Al8Cu4Y in I4/mmm, #139, -3% uniaxial strain along [110] by PBE => lattice constant a 8.729 Å, lattice constant c 5.194 Å, density 4.693 g/cm³, mean distance to the nearest neighbour 2.614 Å, shortest distance from Al to its first shell of neighbours 2.539 Å, longest distance from Al to its first shell of neighbours 3.218 Å [observed: unstrained Al8Cu4Y (Mn12Th type, I4/mmm): a = 8.748, c = 5.146 Å]